1. AuKRbSb (P2₁/m): PBEsol formation energy -0.47 eV per atom
2. InZnPt (F4̄3m): HSE06 density of states within about 0.2 eV of the Fermi level 0.353 states/eV per atom, mean Fermi velocity 11.78 10⁵ m/s, shear modulus (Hill average) 17.36 GPa, Young's modulus (Hill average) 49.34 GPa, elastic constant C11 124.9 GPa, elastic constant C12 93.16 GPa
3. Ta2VCo2Ru (C2/m): PBEsol elastic Debye temperature 424.3 K
4. Pb₂Cs₂O₃ (R3̄m): PBEsol lowest optical phonon at the zone centre (negative if imaginary) -35.92 cm⁻¹
5. Sc2S2Te (Immm), +4.5% biaxial strain in the (100) plane, other dimensions held: PET-OMAD-S (machine-learned potential) energy relative to the unstrained cell 34.97 meV/atom, mean in-plane stress, positive in tension 4.607 GPa
6. CaAl₂O₄ (calcium monoaluminate) (P6₃22): MS2 electron effective mass 0.44 electron masses
7. ZnK₂MgH₄F₂ (I4/mmm): PET-MAD-S 1.6 (machine-learned potential) volume 12.4 Å³ per atom
8. Cd₅S₃SeTe (R3m): LDA (remark: doubtful: it includes the strain energy of another functional's geometry) formation energy -0.54 eV per atom
9. CuGaTeSe (Cc): PBEsol shear modulus (Hill average) 28.36 GPa, Young's modulus (Hill average) 73.93 GPa, highest zone-centre vibration of the computed cell 233.2 cm⁻¹, energy of mixing from CuGaSe2 and CuGaTe2 in the I-42d structure 11.36 meV/atom, Poisson's ratio (Hill average) 0.303, longitudinal speed of sound in a polycrystal 4.139 km/s
10. InAl₂YO₆ (R3̄): r2SCAN (remark: doubtful) hole mass (harmonic mean over directions) 4.418 m_e
11. Bi₆Ga₅In (P3m1): r2SCAN lowest optical phonon at the zone centre (negative if imaginary) 20.14 cm⁻¹
12. InPdCuY (F4̄3m): HSE06 density of states within about 0.2 eV of the Fermi level 0.479 states/eV per atom, mean Fermi velocity 6.575 10⁵ m/s, shear modulus (Hill average) 26.00 GPa, Young's modulus (Hill average) 71.57 GPa, elastic constant C11 131.4 GPa, elastic constant C12 78.61 GPa